Simulation summary

Task: estimate the r²SCAN+rVV10 result for a free-standing (101) film of 8 cation layers cut from polar orthorhombic (Pca21) Hf0.5Zr0.5O2 (polar axis c, Hf and Zr in alternate planes, at +1.5% biaxial strain, bare) (remark: not checked against measurements; it may have no barrier to the lower form; only metastable).
Answer: interlayer spacing between cation layers 7 and 8 (numbered from the positively polarized surface) 1.532 Å

Q: What does r²SCAN+rVV10 give for 1L α-In2Se3 (at +1% biaxial strain, uniform polarization reversal at fixed lattice, starting with the fourfold metal below and sixfold above, s is the path length over all atoms) (remark: not checked against measurements)?
A: The energy relative to the start at s = 0.27 Å is 3.9 meV per 5-atom cell, the energy relative to the start at s = 0.55 Å is 13.8 meV per 5-atom cell, the energy relative to the start at s = 0.83 Å is 26.5 meV per 5-atom cell, the energy relative to the start at s = 1.05 Å is 35.3 meV per 5-atom cell, the energy relative to the start at s = 1.31 Å is 43.6 meV per 5-atom cell and the energy relative to the start at s = 1.58 Å is 45.9 meV per 5-atom cell.

Task: estimate the ωB97M-V without VV10//ωB97X-D3(BJ) result for gaseous SnOCl2 (name: dichlorooxotin).
Answer: μ_tot 2.57 D

Task: estimate the harmonic transition-state theory on RPBE//rev-vdW-DF2 result for the reaction CHCHCCHCHC* → CCHCHCCHC* + H* on Ru(10-11).
Answer: decadic logarithm of the forward rate coefficient in s⁻¹ at 200 °C 9.3, decadic logarithm of the forward rate coefficient in s⁻¹ at 300 °C 10.0, decadic logarithm of the forward rate coefficient in s⁻¹ at 400 °C 10.5 and log10(k_rev/s⁻¹) at 300 °C, per site at unit coverages 4.9